First-principles data

Compound & Symmetry & System & Functional & Result \\
\hline
cubic antiperovskite Na$_3$OCl & - & biaxially strained by +0.5% in the (001) plane & GW (G0W0 from PBE) & computed lowest direct band-gap energy E$_{dir}$ 4.115 eV \\
SrMg2As2 & P-3m1 & - & PBE+D4 & computed E$_g$ 1.30 eV \\